{"formula": "AgAu2Hf3Zn6", "sg": "Immm", "xc": "DFT (r2SCAN)", "longitudinal wave velocity of the polycrystalline aggregate [km/s]": 3.813, "shear sound speed (polycrystalline) [km/s]": 1.724, "Debye temperature from elastic constants [K]": 228.6}
{"formula": "Cu2Mg2Sr", "sg": "Fmmm", "xc": "DFT (PBEsol)", "DOS near E_F (about ±0.4 eV) [states/eV per atom]": 0.533, "frequency of the highest optical mode at Γ in the computed cell [cm^-1]": 269.0}
{"formula": "BaRu2Sn2", "sg": "I4/mmm", "xc": "SevenNet-l3i5 (machine-learned potential)", "V/N [A^3/atom]": 24.2}
{"formula": "AlBa3Ga2La3Si3", "sg": "C2", "xc": "hybrid DFT (HSE06)", "E_f [eV/atom]": -0.54}